Compound; Symmetry; Case; Theory; Remark; Result
AsGa2N; R3m; -; GGA-PBEsol; -; D(E) averaged from about 0.2 eV below to about 0.2 eV above E_F 0.142 states/eV per atom
Pb2SeTe3Zn2; Pmmm; -; MACE-MPA-0 (machine-learned potential); without LO-TO splitting; top zone-centre optical mode 145 1/cm
GeS3SeSn; P3m1; -; PET-OMat-S+D3(BJ) (machine-learned potential); -; volume per atom 22.0 Å3/atom
CPbSnTi; P3m1; -; rev-vdW-DF2; -; ΔE_f 0.80 eV atom⁻¹
L12 Ag3Mg; -; -; GGA-PBE; -; lowest q = 0 optical phonon frequency ν_opt (minus sign if imaginary) 96.01 1/cm
MoWO6; P4mm; +1.5% uniaxial strain along [100]; GGA-PBEsol; doubtful: the gap is so narrow that the bands may be crossed or inverted; calculated band gap E_g 0.10 eV
GeTi2O6; C222; -; r²SCAN; doubtful; average electron effective mass 1.58 m0
NaCl-type lutetium monoselenide; -; -; r2SCAN+D4; -; ΔE_f -1.84 eV atom⁻¹